DFT results

[DFT-PBE] LiGaHf2O6 (Pmm2) (remark: doubtful: it includes the strain energy of another functional's geometry): formation energy = -2.46 eV per atom
[PET-OMat-S (machine-learned potential)] ordered CdS0.875Se0.125 (P3m1): formation energy = -0.64 eV per atom
[DFT (LDA)] CuPt-ordered InAs0.5Sb0.5 (R3m): formation energy = -0.13 eV per atom
[MACE-MPA-0 (machine-learned potential)] La2ScAlO6 (P4/mmm): formation energy = -3.47 eV per atom
[DFT-PBEsol] PbRu2SnO6 (P4/mmm): formation energy = -0.94 eV per atom
[PET-OMAD-S (machine-learned potential)] CaPbTe2 (P4/mmm): formation energy = -1.01 eV per atom
[DFT-r2SCAN] Cs2MoCdF6 (Fm-3m) (remark: doubtful): formation energy = -2.56 eV per atom
[DFT-PBE] ordered Ge0.25Si0.75 (R3): formation energy = 0.02 eV per atom